Compound & System & Theory & Remark & Result \\
\hline
baddeleyite-type HfO2 & Sr-on-Hf substitution paired with an O-site vacancy (SrHf–VO), charge -1, spin 1/2, on the O site with 3 Hf at a mean 2.08 Å, about C1 symmetry, nucleus: Sr with 6 O at 2.27 to 2.54 Å, part of the defect, 3.74 Å from the atom with the most spin & DD-PBE0 on HSE06 geometries & - & nuclear quadrupole coupling constant of ⁸⁷Sr 98.1 MHz; Voronoi spin population of the atom 0.160 electrons \\
antiferrodistortive SrTiO3 & Pd-on-Ti substitution (PdTi), charge -1, spin 1/2, about C1 symmetry, nucleus: Sr with 12 O at 2.56 to 2.90 Å, 3.39 Å from the atom with the most spin & r2SCAN on HSE06 geometries & some of the distortion may be the host's own; the sign means little, as η is near 1 & nuclear quadrupole coupling constant of ⁸⁷Sr -12.8 MHz \\